{"compound": "(110)-oriented cubic Li3In surface", "space_group": "Fm-3m, No. 225", "system": "4.7 Å slab", "method": "DFT-PBE", "WF [eV]": 3.1}
{"compound": "trigonal HfSSe", "space_group": "P3m1, No. 156", "system": "sheet, 1 monolayer", "method": "PBE+D3(BJ)", "mean NN distance [Å]": 2.588, "thickness between the outermost atoms [Å]": 3.035, "length of lattice vector a [Å]": 3.676}
{"compound": "tetragonal IrPd", "space_group": "P4/mmm, No. 123", "method": "PET-OMat-S (machine-learned potential)", "Debye temperature derived from elastic moduli [K]": 357.7}
{"compound": "BiVSe4", "space_group": "P2/m", "method": "PBE+D3(BJ)", "remark": "doubtful: the cell's symmetry or starting geometry may have kept it from a lower structure", "formation energy per atom [eV per atom]": -0.4}
{"compound": "(11-20)-oriented rhombohedral CdHgSTe surface", "space_group": "R3m, No. 160", "system": "8.9 Å slab", "method": "HSE06+D3(BJ)-ATM", "electron affinity [eV]": 4.2}
{"compound": "trigonal Cd3ZnSe4", "space_group": "P3m1, No. 156", "system": "Se-site As (site 1 of 4), 6.25% As substitution", "method": "DFT-PBEsol", "remark": "doubtful: the moment doesn't fit the electron count, so bands are partly filled on this k-mesh", "theoretical largest gap near E_F [eV]": 0.270, "theoretical occupied-unoccupied gap [eV]": 0.000}
{"compound": "(110)-oriented cubic CoCuAl surface", "space_group": "F-43m, No. 216", "system": "7.9 Å slab", "method": "DFT (r2SCAN)", "remark": "doubtful: the cells may differ in a second way, such as a distortion that only some of them made, so their differences needn't come from the stated change", "average DOS within approximately ±0.2 eV of the Fermi level [states/eV per atom]": 0.453, "spin polarisation near the Fermi level [%]": -37.61, "highest spin moment of any atom [μ_B]": 1.840}
{"compound": "SrAlSi", "space_group": "P-6m2", "system": "Sb substituting for Si, 1 in 8", "method": "DFT-PBEsol", "substitution energy [eV]": 0.0}
{"compound": "ilmenite-type MgGeO3", "space_group": "R-3, No. 148", "system": "neutral Mg vacancy, 40-atom supercell, referenced to the pure elements", "method": "WC", "remark": "doubtful: it includes the strain energy of another functional's geometry", "defect formation energy [eV]": 9.3}
{"compound": "(010)-oriented monoclinic In4AlAs5 surface", "space_group": "Cm, No. 8", "system": "4.3 Å slab", "method": "DFT-PBE", "surface energy γ [J m⁻²]": 0.4}
{"compound": "beta-PbO", "system": "sheet, number of layers: 2", "method": "r2SCAN+rVV10", "ionisation energy [eV]": 5.0}
{"compound": "monoclinic YGa2Sc9N12", "space_group": "C2/m, No. 12", "method": "DFT-PBE", "remark": "doubtful", "CBM effective mass [m₀]": 0.25}
{"compound": "rhombohedral CaHfAs2", "space_group": "R-3m, No. 166", "system": "neutral Ca vacancy, biaxially strained by -0.5% in the (0001) plane ({111} in cubic notation), cell of 28 atoms", "method": "DFT-PBEsol", "mean outward relaxation of the nearest neighbours around the defect [Å]": -0.053, "maximum host-atom displacement [Å]": 0.082}
{"compound": "orthorhombic RuB2", "system": "neutral C interstitial defect, periodic cell with 24 atoms", "method": "DFT (r2SCAN)", "maximum host-atom displacement [Å]": 0.307}
{"compound": "(11-20)-oriented rhombohedral PbSnSeTe surface", "space_group": "R3m, No. 160", "system": "4.4 Å slab", "method": "HSE06@PBE", "ionisation energy [eV]": 4.9}
{"compound": "tetragonal PbSi4Ge5", "space_group": "I-4m2, No. 119", "system": "Ge-site As (site 1 of 3), 1 out of 25", "method": "DFT-PBE", "substitution energy [eV]": 0.5}
{"compound": "Ti3O5", "space_group": "Cmcm", "system": "(001) surface, 14.9 Å film", "method": "MACE-MPA-0 (machine-learned potential)", "surface energy γ [J m⁻²]": 0.8}
{"compound": "(0001)-oriented trigonal MnCo2 surface", "space_group": "P-3m1, No. 164", "system": "11.8 Å slab", "method": "DFT (r2SCAN)", "remark": "doubtful: it includes the strain energy of another functional's geometry", "surface energy γ [J m⁻²]": 2.4}
{"compound": "(100)-oriented D022 VPt3 surface", "space_group": "I4/mmm, No. 139", "system": "5.8 Å slab", "method": "DFT-PBEsol", "WF [eV]": 5.1}
{"compound": "GdN", "space_group": "Fm-3m", "system": "(001) surface, 14.8 Å film", "method": "DFT-PBEsol", "surface energy γ [J m⁻²]": 1.0}
{"compound": "orthorhombic Ge2TeSe", "space_group": "Pmc21, No. 26", "method": "vdW-DF-cx", "remark": "doubtful: it includes the strain energy of another functional's geometry", "formation energy per atom [eV per atom]": -0.2}
{"compound": "(10-11)-oriented trigonal Gd2O2Se surface", "space_group": "P-3m1, No. 164", "system": "6.0 Å slab", "method": "SevenNet-0 (machine-learned potential)", "surface energy γ [J m⁻²]": 1.2}
{"compound": "(11-20)-oriented rhombohedral WMoB4 surface", "space_group": "R3m, No. 160", "system": "4.5 Å slab", "method": "DFT-PBE", "remark": "doubtful: it includes the strain energy of another functional's geometry", "surface energy γ [J m⁻²]": 3.0}
{"compound": "monoclinic Mn2AlAs", "space_group": "P21, No. 4", "method": "DFT-PBE", "average DOS within approximately ±0.2 eV of the Fermi level [states/eV per atom]": 0.573, "spin polarisation near the Fermi level [%]": -25.61, "highest spin moment of any atom [μ_B]": 2.146}
{"compound": "orthorhombic CoCu3", "space_group": "Cmcm, No. 63", "system": "Cu-site Au (next to 2 Co and 10 Cu), 4.17% Au substitution", "method": "DFT-PBEsol", "average DOS within approximately ±0.4 eV of the Fermi level [states/eV per atom]": 0.731, "spin polarisation near the Fermi level [%]": -56.41, "total magnetization of the cell [μ_B]": 12.61, "highest spin moment of any atom [μ_B]": 1.587}
{"compound": "tetragonal Ru2CoCuAl8", "space_group": "P4/mmm, No. 123", "method": "DFT-PBE", "formation energy per atom [eV per atom]": -0.4}
{"compound": "hexagonal MoNbS4", "space_group": "P-6m2, No. 187", "method": "PBE+D3(BJ)", "length of lattice vector a [Å]": 3.226, "c-axis lattice parameter [Å]": 11.97}
{"compound": "monoclinic MoAs2", "space_group": "C2/m, No. 12", "system": "Mo-site Ta, 25% Ta substitution", "method": "DFT-PBEsol", "length of lattice vector a [Å]": 9.129, "length of lattice vector b [Å]": 3.307, "c-axis lattice parameter [Å]": 7.690, "doped-site bond distance d_avg, averaged over the 11 nearest neighbours [Å]": 2.807, "ΔV/V (per-atom volumes) [%]": 1.778}
{"compound": "(001)-oriented monoclinic Mn2Fe3 surface", "space_group": "C2/m, No. 12", "system": "13.3 Å slab", "method": "DFT-PBEsol", "surface energy γ [J m⁻²]": 3.1}
{"compound": "rhombohedral Zn2PBr", "space_group": "R3m, No. 160", "system": "sheet, 1 monolayer", "method": "revPBE+D3(BJ)", "remark": "doubtful", "ionisation energy [eV]": 4.1}
{"compound": "(001)-oriented scheelite-type PbWO4 surface", "system": "12.3 Å slab", "method": "DFT (LDA)", "ionisation energy [eV]": 7.7}
{"compound": "TaS2", "system": "Bi substituting for Ta in a sheet, 1 in 12", "method": "PET-OMat-S (machine-learned potential)", "substitution energy [eV]": 3.4}